Calculated properties

HSE06//r2SCAN+rVV10 predicts that restructured amorphous InGaZnO4 bearing OH groups, of which 3.4 per nm² have been replaced with chlorine (1.16 nm² cell) (remark: a rebuilt layer, which a real surface needn't reach; one patch of a glass that a learned potential made) has a highest occupied level of the slab's upper half (relative to vacuum) of -7.92 eV and a lowest unoccupied level of the slab's upper half (relative to vacuum) of -4.65 eV.

r2SCAN+rVV10 predicts that the reaction Ge2H5* → GeH* + GeH4(g) (elimination from an adsorbed fragment; the group's GeH3 leaves with one of its own H atoms) at two bonded surface atoms (Si-Ge2H5 and Si-H) on otherwise H-passivated Si(110) surface (1.25 nm² cell) has a Ge-H distance at the transition state (a bond that the reaction forms) of 1.87 Å, a Ge-Ge distance at the transition state (a bond that the reaction breaks) of 2.53 Å, a Ge-H distance at the transition state (a bond that the reaction breaks) of 1.71 Å and a lower bound on the transition state's imaginary frequency of 355 cm-1.

r2SCAN+rVV10 gives a single Cu adatom on TiN(111), with a full layer of O in the places of the next N, and H on one O in three (remark: the adatom is only metastable, as it can react with the surface; an idealized termination) a distance to the nearest O atom (at the easiest hop's saddle) of 1.89 Å, a height above the clean surface's outermost atom (at the easiest hop's saddle) of 0.59 Å, a Bader charge (at the easiest hop's saddle) of 0.25 e and a magnitude of its Hirshfeld spin moment (at the easiest hop's saddle) of 0.54 μB.

PBE0-D3(BJ) predicts that gaseous [BH2F]2 has a shortest B-H distance (centre to ligand) of 1.192 Å, a longest B-H distance (centre to ligand) of 1.336 Å, a B-F distance (centre to ligand) of 1.337 Å, an intrinsic atomic orbital charge on the central B of 0.20 e, a Bader charge on the central B of 2.05 e and a distance between the two central atoms of 1.788 Å.

rev-vdW-DF2 predicts that the dissociation of adsorbed CH3CH2O into adsorbed CH3CHO and H on Ir(111) has a C-H distance in the transition state (breaking bond) of 1.52 Å, a magnitude of the transition state's imaginary frequency (rigid slab) of 547 cm-1, a net Bader charge on the adsorbate in the transition state of -0.19 e and a zero-point correction to the forward barrier of -0.17 eV.

r2SCAN+rVV10 gives polar orthorhombic (Pca21) ZrO2 with Sr on 6.25% of the cation sites and compensating vacancies on 3.12% of the O sites ((111) film at 0% biaxial strain, one quasi-random Zr30Sr2O62 cell) a density of 5.886 g/cm³ and an effective polar phonon frequency of 293 cm-1.

r2SCAN+rVV10 predicts that a Si dangling bond (backed by two Si and one Ge, a centre of the Pb family) near the interface of SiO2 on strained Si0.75Ge0.25(001), lattice-matched in-plane to Si (0.9 Å into the Si0.75Ge0.25 from interface 1, total charge 0, reaction: Si-H + H2O → Si-OH + H2) (remark: one path at one site in one model; an end point may not be fully relaxed; the reactants have a lower arrangement; not checked against measurements) has a forward barrier of 1.39 eV and a reaction energy (final less initial state) of -0.41 eV.

LAK + Boltzmann transport with a constant mean free path predicts that Sr2Pt2In (space group C2/c) (r2SCAN structure, axes b < c < a) (remark: not checked against measurements) has a transverse orbital magnetoresistance Δρ/ρ (averaged over three axes, with field times mean free path at 100 T nm) of 3.2 %, a transverse orbital magnetoresistance Δρ/ρ (averaged over three axes, with field times mean free path at 1000 T nm) of 68 %, a longitudinal orbital magnetoresistance Δρ/ρ (averaged over three axes, with field times mean free path at 100 T nm) of 1.5 % and a longitudinal orbital magnetoresistance Δρ/ρ (averaged over three axes, with field times mean free path at 1000 T nm) of 32 %.

rev-vdW-DF2 gives N in place of one Mo atom in the top plane of the Mo(111) surface (N relaxes off the site) a height of N above the clean surface's top atoms of -0.48 Å, a displacement of N from the lattice site of 1.10 Å, a distance from N to the nearest Mo of 2.05 Å, a Bader charge of N of -1.26 e and a largest displacement of a host atom of 0.19 Å.

DD-PBE0 gives one added water molecule (whole or as two hydroxyls) in amorphous In-Zn oxide (In:Zn = 1:2) (at a site beside a void where it rests at charge 0 as two hydroxyls, with O bonded to Zn at 2.07 Å, Zn at 2.09 Å, In at 2.19 Å, and O bonded to Zn at 2.17 Å, In at 2.20 Å, Zn at 2.21 Å) (remark: a learned potential made the glass; not checked against measurements, and a related check on crystals missed; one site in one model) an energy as two hydroxyls less that as the whole molecule of -0.64 eV.

harmonic transition-state theory on r2SCAN+rVV10//rev-vdW-DF2 predicts that the reaction CHCO* → CHC* + O* on Co(0001) (remark: the same calculation in rev-vdW-DF2 missed its lab check on barriers) has a log10 of the forward rate constant in s⁻¹ (200 °C) of -3.5, a log10 of the forward rate constant in s⁻¹ (300 °C) of -0.7, a log10 of the forward rate constant in s⁻¹ (400 °C) of 1.3 and a log10 of the backward rate constant in s⁻¹ (300 °C, per site at unit coverages) of -4.3.

r2SCAN+SOC predicts that B2 PdCu (r2SCAN structure) has a mean Fermi velocity of 6.97 ×10⁵ m/s.